Computed values

| crystal | space group | case | method | remark | ²⁷Al quadrupolar coupling constant [MHz] | Voronoi spin population of the atom [electrons] |
|---|---|---|---|---|---|---|
| wurtzite aluminum nitride | - | nitrogen–aluminum divacancy (VN–VAl), charge +3, spin 3/2, about Cs symmetry, nucleus: Al with 4 N at 1.87 to 1.88 Å, 1.88 Å from the atom with the most spin | r2SCAN on HSE06 geometries | a state with opposed spins is lower; the ground state is unsure | -2.21 | -0.001 |
| α-Al2O3 | R-3c | Ge on Al's site next to a vacancy of Al, charge +1, spin 3/2, about C3 symmetry, nucleus: Al with 6 O at 1.85 to 1.97 Å, 4.0 Å from the atom with the most spin, mean of 3 alike | r2SCAN on HSE06 geometries | a state with opposed spins is lower; the ground state is unsure | 2.93 | 0.006 |
| monoclinic HfO2 | P21/c | Al on Hf's site next to a vacancy of O, charge +2, spin 1/2, on the O site with 3 Hf at a mean 2.08 Å, about C1 symmetry, nucleus: Al with 5 O at 1.85 to 1.91 Å, part of the defect, 1.86 Å from the atom with the most spin | r2SCAN on HSE06 geometries | - | 5.56 | -0.010 |